DFT results

HSE06 gives the magnesium-nitrogen pair (Mg<sub>Hf</sub>–N<sub>O</sub>) in monoclinic ordered Hf<sub>0.5</sub>Zr<sub>0.5</sub>O<sub>2</sub> [Pc] (ordered alloy, lowest-energy configuration for each charge state) (remark: the supercell may bias an open shell's anisotropy; not checked against measurements) a biaxial strain coefficient of the formation energy ((001) plane, tensile strain positive) in charge state +2, Fermi energy at the valence-band maximum of -58 meV/% and a formation energy change per unit tensile strain under [100] uniaxial stress, q = +2, E<sub>F</sub> at the valence band maximum of -17 meV/%.

HSE06 predicts that the fluorine-hydrogen pair (F<sub>O</sub>–H<sub>i</sub>) in α-quartz SiO<sub>2</sub> (most favourable atomic arrangement for each defect charge) (remark: the pair may not be bound; not checked against measurements) has a biaxial strain coefficient of the formation energy ((001) plane, tensile strain positive) in charge state -2, Fermi energy at the valence-band maximum of -52 meV/%, a dE_f/dε for uniaxial stress ∥ [100] (ε > 0 in tension, q = -2, E<sub>F</sub> = E<sub>VBM</sub>, min. over orientations) of -32 meV/% and a maximum strain derivative of the defect formation energy over orientations, uniaxial tension along [100], charge state -2, Fermi level at the VBM of -21 meV/%.

HSE06 predicts that a tungsten-for-aluminum substitution (W<sub>Al</sub>) in alpha-Al<sub>2</sub>O<sub>3</sub> [R-3c] (most favourable atomic arrangement for each defect charge) (remark: the supercell may bias an open shell's anisotropy; not checked against measurements) has a strain derivative of the formation energy in charge state 0 under tensile biaxial strain in the (001) plane of -261 meV/% and a ∂E<sub>form</sub>/∂ε for [100] uniaxial loading with free lateral relaxation, tensile strain positive, charge 0 of -91 meV/%.

DD-r2SCAN gives the fluorine-lithium pair (F<sub>O</sub>–Li<sub>Zn</sub>) in monoclinic InGaZnO<sub>4</sub> [P2/m] (cation-ordered structure, lowest-energy configuration for each charge state) (remark: the supercell may bias an open shell's anisotropy; not checked against measurements) a biaxial strain coefficient of the formation energy ((001) plane, tensile strain positive) in charge state +2, Fermi energy at the valence-band maximum of 66 meV/% and a formation energy change per unit tensile strain under [100] uniaxial stress, q = +2, E<sub>F</sub> at the valence band maximum of -2 meV/%.

HSE06 predicts that the sodium-vacancy pair (Na<sub>Mg</sub>–V<sub>Mg</sub>) in MgO (most favourable atomic arrangement for each defect charge) (remark: the supercell may bias an open shell's anisotropy; not checked against measurements) has a min. slope of formation energy vs. (001) biaxial tensile strain across orientational variants of the defect, charge 0 of -126 meV/%, a (dE_f/dε_∥)_max over orientations, (001) biaxial strain, tension positive, q = 0 of -93 meV/%, a lowest slope of formation energy vs. tensile strain among defect orientations, uniaxial stress along [110], charge 0 of -60 meV/% and a strain derivative of the defect formation energy for uniaxial stress along [110] (tensile strain positive), charge state 0, maximum over defect orientations of -29 meV/%.

HSE06 gives a palladium-for-silicon substitution (Pd<sub>Si</sub>) in β-Si<sub>3</sub>N<sub>4</sub> [P6<sub>3</sub>/m] (most favourable atomic arrangement for each defect charge) (remark: the supercell may bias an open shell's anisotropy; not checked against measurements) a biaxial strain coefficient of the formation energy ((001) plane, tensile strain positive) in charge state -2, Fermi energy at the valence-band maximum of -245 meV/%, a dE_f/dε for uniaxial stress ∥ [100] (ε > 0 in tension, q = -2, E<sub>F</sub> = E<sub>VBM</sub>, min. over orientations) of -111 meV/% and a maximum strain derivative of the defect formation energy over orientations, uniaxial tension along [100], charge state -2, Fermi level at the VBM of -12 meV/%.

DD-r2SCAN gives Re on In's site in bixbyite In2O3 [Ia-3] (in its lowest form at each charge) (remark: the supercell may bias an open shell's anisotropy; not checked against measurements) a biaxial strain coefficient of the formation energy ((001) plane, tensile strain positive) in charge state +1, Fermi energy at the valence-band maximum of 43 meV/%, a dE_f/dε for uniaxial stress ∥ [110] (ε > 0 in tension, q = +1, E<sub>F</sub> = E<sub>VBM</sub>, min. over orientations) of 14 meV/% and a maximum strain derivative of the defect formation energy over orientations, uniaxial tension along [110], charge state +1, Fermi level at the VBM of 15 meV/%.

r2SCAN predicts that a zinc-for-gallium substitution (Zn<sub>Ga</sub>) in β-Ga<sub>2</sub>O<sub>3</sub> (most favourable atomic arrangement for each defect charge) (remark: the supercell may bias an open shell's anisotropy; not checked against measurements) has a biaxial strain coefficient of the formation energy ((001) plane, tensile strain positive) in charge state +1, Fermi energy at the valence-band maximum of -134 meV/% and a formation energy change per unit tensile strain under [100] uniaxial stress, q = +1, E<sub>F</sub> at the valence band maximum of -71 meV/%.